Crystal & Symmetry & Case & Functional & Remark & Result \\
\hline
SnZrCl$_{6}$ & R$\bar{3}$ & - & LDA & - & volume 24.4 Å³ per atom \\
Zr$_{6}$InGa$_{2}$N$_{3}$ & C2/m & - & r2SCAN+rVV10 & - & density of states within about 0.4 eV of the Fermi level 0.375 states/eV per atom \\
Sr2ScSbO6 & C2/m & - & HSE06 & - & mean distance from Sr to its 5 nearest neighbours 2.623 Å \\
MgRhPdGa & F$\bar{4}$3m & - & PBEsol & - & bulk modulus 157 GPa \\
Ta$_{2}$RhCu & P4/mmm & - & HSE06 & - & formation energy -0.16 eV per atom \\
In$_{3}$Al$_{4}$Sb$_{7}$ & R3m & - & r2SCAN+D3(BJ)-ATM & doubtful & mean electron effective mass 0.08 electron masses \\
MgCdZnTe$_{2}$Se & C2 & - & OFR2 & - & hole mass (harmonic mean over directions) 0.313 m_e; energy of mixing from MgCdZnSe3 and MgCdZnTe3 in the Imm2 structure 16.15 meV/atom \\
L12 TiIr$_{3}$ & - & biaxially strained by +2% in the (111) plane & vdW-DF3-opt1 & without LO-TO splitting & highest zone-center phonon frequency 210 cm⁻¹ \\
SrBiAsO$_{6}$ & P312 & biaxially strained by +1.2% in the (0001) plane & BLYP & - & computed band gap 1.07 eV \\
TaAu$_{3}$Zn$_{2}$ & P4/mmm & - & PBEsol & - & density of states within about 0.2 eV of the Fermi level 0.346 states/eV per atom; Drude plasma energy (mean over directions) 6.766 eV; Drude plasma energy (in the basal plane) 7.470 eV; Drude plasma energy (along c) 5.072 eV; resistivity times mean free path, ρλ (mean over directions) 9.813 10⁻¹⁶ Ω m²; resistivity times mean free path, ρλ (in the basal plane) 8.081 10⁻¹⁶ Ω m² \\
ordered Ta$_{0.5}$Nb$_{0.5}$Te & P$\bar{6}$2m & - & MACE-MPA-0 (machine-learned potential) & doubtful: it relaxed to a cell whose proportions differ from the given one's by over 8% & bulk modulus 150 GPa \\
CoCuAl & I4mm & uniaxial strain ε = -3.6% along [110] & HSE06 & - & computed band gap 0.00 eV \\
Ag$_{2}$ScAlO$_{4}$ & P$\bar{3}$m1 & 1/1 superlattice & r²SCAN & - & density 5.881 g/cm³; mean distance to the nearest neighbour 2.040 Å; lattice constant a 3.041 Å; lattice constant c 12.40 Å; mean distance from Al to its 6 nearest neighbours 1.979 Å; mean distance from Sc to its 6 nearest neighbours 2.073 Å \\
Cs$_{2}$NaGaH$_{6}$ & Fm$\bar{3}$m & - & HSE06 & - & computed smallest direct gap 2.543 eV \\
InAl$_{3}$N$_{2}$P$_{2}$ & P3m1 & constrained to the GaAl$_{3}$N$_{2}$P$_{2}$ lattice & HISS & - & computed band gap 0.95 eV \\
ordered Ba$_{0.75}$Ca$_{0.25}$Te & Cmmm & +2% biaxial strain parallel to (001), zero out-of-plane strain & r²SCAN & - & lowest optical phonon at the zone centre (negative if imaginary) 44.42 cm⁻¹; mean electronic relative permittivity 5.376; long-wavelength refractive index (mean over directions) 2.319 \\